First-principles data

Compound	Symmetry	Method	Result
(10-11)-oriented HfWSi surface	P-62m	DFT (r2SCAN)	surface energy σ 2.59 J/m2
(100)-oriented Mn6FeSnN2 surface	P4/mmm	DFT (r2SCAN)	E_ad (intact H2, r2SCAN) -0.20 eV
xilingolite (Pb3Bi2S6)	-	hybrid DFT (HSE06)	theoretical smallest valence-to-conduction band separation at the same k-point 1.01 eV
(102)-oriented CuHgSe2 surface	I-42d	r2SCAN+rVV10	surface energy σ 0.47 J/m2